First-principles data

According to rev-vdW-DF2, adsorbed TiCl2 on Al-terminated Al3Ti(110) has a shortest bond from adsorbate Ti to surface Ti of 2.61 angstrom, a minimum bond length from adsorbed-species titanium to surface aluminum of 2.84 angstrom, a minimum bond length from adsorbed-species chlorine to surface aluminum of 2.51 angstrom and an intra-adsorbate Ti–Cl bond length of 2.33 angstrom.
According to rev-vdW-DF2, Ti(CH2) adspecies on the Si termination of C54 TiSi2(111) has a shortest bond from adsorbate Ti to surface Ti of 2.52 angstrom, a minimum bond length from adsorbed-species titanium to surface silicon of 2.54 angstrom, a minimum bond length from adsorbed-species carbon to surface silicon of 1.84 angstrom, a minimum bond length from adsorbed-species carbon to surface titanium of 2.41 angstrom, an intra-adsorbate Ti–C bond length of 2.21 angstrom and a longest C-H bond length in the adsorbate of 1.12 angstrom.